Simulation summary

formula & symmetry & theory & E$_{f}$ [eV atom⁻¹] \\
\hline
TlBiO$_{2}$ & P2$_{1}$/m, No. 11 & r2SCAN+rVV10 & -1.1 \\